| Compound | Symmetry | Method | Remark | Result |
|---|---|---|---|---|
| TaMoB3 | Cmcm | r2SCAN meta-GGA | metallic, and in good metals electrons carry most of the heat | bulk/shear modulus ratio 1.45; longitudinal sound velocity 7.55 km/s; transverse elastic wave velocity v_t 4.52 km/s; average sound velocity 5.00 km/s; T_Debye 701 K; glass limit of κ_lat 2.0 W m⁻¹ K⁻¹ |
| Co5Ga | Cmmm | r2SCAN meta-GGA | - | heat of formation -0.04 eV per atom |
| CaMg6Zr | P4/mmm | r2SCAN meta-GGA | - | log-log slope of magnetic moment versus volume 0.37; incompressibility K 40.9 GPa |
| CuAsP | P21/c | r2SCAN meta-GGA | - | E_above_hull 23 meV atom⁻¹; cohesive energy (E_coh) 3.46 eV per atom; crystallographic density D_x 5.27 g/cm³ |
| CaCo2SiC | Cmcm | r2SCAN meta-GGA | - | interband ε_2 averaged over 800–2500 nm 23 |
| CaNi4AsP2 | P4/mmm | r2SCAN meta-GGA | - | maximum ρλ over the transport axes 14.3 ×10⁻¹⁶ Ω m² |
| In(IO3)2(OH)·H2O | P-1 | r2SCAN+rVV10 | - | ΔE(VB1–VB2) 0.00 eV |
| Y2GeWO8 | I-4 | r2SCAN meta-GGA | - | basal-plane hole effective mass 4.0 m0; m_h* along c 14 m0 |